We ran PBEsol on the neutral point defect V_Al (next to 2 Al, 2 Ga and 8 Ti) in ordered TiGa0.25Al0.75 (space group Cmmm) (32-atom cell, chemical potentials of the pure elements) and found that its defect formation energy is 2.66 eV.

We ran r²SCAN on a neutral Li interstitial in zinc-blende GaAs (space group F-43m) (32-atom cell, Ga-rich) (remark: doubtful) and found that its defect formation energy is 0.51 eV.